First-principles data

compound & case & method & remark & result \\
\hline
zircon (ZrSiO$_{4}$) & P-N pair (P$_{Si}$–N$_{O}$), spin-1/2 center with charge -1 and roughly C1 symmetry & r2SCAN on HSE06 geometries & this charge is never the stable one & sum of N atomic spin populations 0.00 electrons; sum of O atomic spin populations 0.19 electrons; sum of P atomic spin populations 0.01 electrons; sum of Si atomic spin populations 0.02 electrons; sum of Zr atomic spin populations 0.78 electrons \\
tetragonal rutile SnO$_{2}$ & Zn-N pair (Zn$_{Sn}$–N$_{O}$), spin-1/2 center with charge 0 and roughly C1 symmetry & DD-PBE0 on HSE06 geometries & - & sum of N atomic spin populations 0.69 electrons; sum of O atomic spin populations 0.30 electrons; sum of Sn atomic spin populations 0.00 electrons; sum of Zn atomic spin populations 0.01 electrons \\
monoclinic ZrO$_{2}$ & Y-N pair (Y$_{Zr}$–N$_{O}$), S = 1/2 center of charge -1 and roughly C1 symmetry, on the O site coordinated by 4 Zr at 2.21 Å on average & DD-PBE0 on HSE06 geometries & this charge is never the stable one & sum of N atomic spin populations 0.81 electrons; sum of O atomic spin populations 0.17 electrons; sum of Y atomic spin populations 0.03 electrons; sum of Zr atomic spin populations -0.01 electrons \\
β-Si$_{3}$N$_{4}$ & Ti-P pair (Ti$_{Si}$–P$_{Si}$), spin-1/2 center with charge 0 and roughly C1 symmetry & PBEsol on HSE06 geometries & - & sum of N atomic spin populations 0.15 electrons; sum of P atomic spin populations 0.02 electrons; sum of Si atomic spin populations 0.11 electrons; sum of Ti atomic spin populations 0.72 electrons \\